First-principles data

With r²SCAN, we obtain for a regular Hf atom (as a self-trapping site) near the interface of HfO2/SiO2 on Si(001) (model 2) (0.5 Å into the amorphous SiO2 from interface 2, the first interface of SiO2 with HfO2, at a site bonded to 5 O, Fermi level at the VBM of Si) (remark: one site in one model; not checked against measurements) an E_form in charge state q = 0, referenced to the as-built neutral configuration of 0.00 eV.